Calculated properties

CsBiTe2 (space group R-3m) was studied in r2SCAN+rVV10, where its calculated density equals 6.14 g/cm3, its energy relative to competing phases equals -30 meV atom⁻¹ and its atomization energy per atom equals 2.83 eV atom⁻¹.
Within DFT (PBE), TmPdSn (space group Pnma) is found to have a calculated density of 10.02 g/cm3, an energy relative to competing phases of 24 meV atom⁻¹ and a density of states at the Fermi level of 0.43 per eV per atom.
Mg4PdPt (space group I4/mcm) was studied in DFT (PBE), where its calculated density equals 5.62 g/cm3, its atomization energy per atom equals 3.12 eV atom⁻¹ and its density of states at the Fermi level equals 0.34 per eV per atom.
Ir5Sn7 (space group I4mm) was studied in r2SCAN meta-GGA, where its calculated density equals 12.44 g/cm3, its energy relative to competing phases equals 3 meV atom⁻¹, its atomization energy per atom equals 5.14 eV atom⁻¹ and its density of states at the Fermi level equals 0.35 per eV per atom.
Within r2SCAN meta-GGA, BiMg2O2(PO4) (space group Cmcm) is found to have a calculated density of 5.19 g/cm3, an energy relative to competing phases of -21 meV atom⁻¹ and an atomization energy per atom of 5.11 eV atom⁻¹.
Within r2SCAN+U, NbVO4 (space group I41md) is found to have a calculated density of 5.19 g/cm3.
Within r2SCAN meta-GGA, TaMn (space group P4/nmm) is found to have a calculated density of 12.36 g/cm3, an energy relative to competing phases of 163 meV atom⁻¹, an atomization energy per atom of 5.56 eV atom⁻¹ and a density of states at the Fermi level of 0.61 per eV per atom.
Within r2SCAN meta-GGA, YFe3Co2 (space group Cmmm) is found to have a calculated density of 7.19 g/cm3, an energy relative to competing phases of 54 meV atom⁻¹, an atomization energy per atom of 4.70 eV atom⁻¹ and a density of states at the Fermi level of 0.55 per eV per atom.
MnMoTeO6 (space group P21212) was studied in r2SCAN+U+rVV10, where its calculated density equals 5.19 g/cm3 and its energy relative to competing phases equals 21 meV atom⁻¹.
WMo2O6 (space group P-31m) was studied in r2SCAN meta-GGA, where its calculated density equals 8.05 g/cm3, its energy relative to competing phases equals 11 meV atom⁻¹ and its atomization energy per atom equals 6.13 eV atom⁻¹.
KMn2O4 (space group P21/m) was studied in r2SCAN+U, where its calculated density equals 3.75 g/cm3.
PtCuGa (space group Imm2) was studied in r2SCAN meta-GGA, where its calculated density equals 13.26 g/cm3, its atomization energy per atom equals 4.52 eV atom⁻¹ and its density of states at the Fermi level equals 0.30 per eV per atom.